First-principles data

- 2H-AlN, Fe_Al, energetically preferred configuration in each charge state: HSE06 (remark: not checked against measurements) transition level above the valence band top at a hydrostatic volume change of -1.5% (+1/0) 0.453 eV, transition level above the valence band top at a hydrostatic volume change of +1.5% (+1/0) 0.399 eV, transition level above the valence band top at -2% biaxial strain in the (001) plane (+1/0) 0.507 eV, transition level above the valence band top at +2% biaxial strain in the (001) plane (+1/0) 0.334 eV, transition level above the valence band top at -1% strain under uniaxial stress along [100] (+1/0) 0.445 eV, transition level above the valence band top at +1% strain under uniaxial stress along [100] (+1/0) 0.408 eV